Se<sub>2</sub>SnTe<sub>2</sub>Zn<sub>2</sub> (space group P2, #3) by DFT-PBEsol -> frequency of the lowest Γ-point optical mode (negative values denote imaginary frequencies) 50.91 cm-1